Calculated properties

Task: estimate the HSE result for substitutional S on the Br site in orthorhombic BrEuI [Pnma] (1 in 8).
Answer: computed widest gap in the density of states around EF 2.650 eV, computed HOMO-LUMO energy gap ΔEHL 0.218 eV, net spin magnetisation per cell 55 Bohr magnetons and maximum site-projected spin moment 6.954 Bohr magnetons

Q: What does HSE give for a neutral N vacancy (site 2 of 7) in Y2Sc4InN7 [Imm2] (28-atom cell)?
A: The computed widest gap in the density of states around EF is 0.850 eV and the computed HOMO-LUMO energy gap ΔEHL is 0.000 eV.

Task: estimate the r²SCAN result for a neutral S-site vacancy (next to 2 Ag and 3 Cr) in monoclinic silver chromium tantalum sulfide (Ag₂Cr₃TaS₈) [P2/m] (28-atom cell) (remark: not the ground state).
Answer: computed widest gap in the density of states around EF 0.740 eV and computed HOMO-LUMO energy gap ΔEHL 0.740 eV

Task: estimate the MGGAC result for substitutional Se on the Ag site in orthorhombic silver oxide (Ag₂O₃) [Fdd2] (25% Se) (remark: doubtful: the result may have an error that comes from the set-up or the analysis).
Answer: computed widest gap in the density of states around EF 1.746 eV

Q: What does r²SCAN give for neutral interstitial Ga in rhombohedral ordered Ga₀.₃₇₅Al₀.₆₂₅P₀.₈₇₅As₀.₁₂₅ [R3m] (48-atom cell)?
A: The computed widest gap in the density of states around EF is 1.421 eV and the computed HOMO-LUMO energy gap ΔEHL is 0.000 eV.

Task: estimate the r2SCAN50 result for neutral interstitial C in tetragonal BC₄KN₄ [I4₁/a] (40-atom cell).
Answer: computed widest gap in the density of states around EF 6.191 eV and computed HOMO-LUMO energy gap ΔEHL 6.191 eV

Q: What does GGA-PBEsol give for a neutral O-site vacancy (site 2 of 4) in triclinic As₂Ba₂MnO₈ [P1̄] (26-atom cell)?
A: The computed widest gap in the density of states around EF is 1.064 eV and the computed HOMO-LUMO energy gap ΔEHL is 1.064 eV.

Task: estimate the HSE result for substitutional Pb on the Al site in a sheet of aluminum chloride (AlCl₃) (1 in 8).
Answer: computed widest gap in the density of states around EF 4.596 eV, computed HOMO-LUMO energy gap ΔEHL 0.899 eV, net spin magnetisation per cell 1 Bohr magnetons and maximum site-projected spin moment 0.259 Bohr magnetons

Task: estimate the HSEsol result for a neutral Ga-site vacancy (site 1 of 5) in monoclinic gallium aluminum nitride (Ga₅AlN₆) [Pm] (24-atom cell) (remark: doubtful).
Answer: computed widest gap in the density of states around EF 0.821 eV

Task: estimate the rVV10 result for a neutral Al-site vacancy in monoclinic strontium aluminum niobium oxide (SrAlNbO₅) [C2/c] (32-atom cell).
Answer: computed widest gap in the density of states around EF 2.213 eV and computed HOMO-LUMO energy gap ΔEHL 0.222 eV

Q: What does HSE give for rhombohedral lithium calcium antimonide (Li₄CaSb₂) [R3̄m]?
A: The computed widest gap in the density of states around EF is 1.212 eV and the computed HOMO-LUMO energy gap ΔEHL is 1.212 eV.

Task: estimate the GGA-PBEsol result for substitutional Bi on the Cd site (site 2 of 2) in rhombohedral ordered Cd₀.₄Zn₀.₆Se [R3m] (1 in 6) (remark: doubtful: this method may have relaxed the cell to another structure than the given one).
Answer: computed widest gap in the density of states around EF 0.836 eV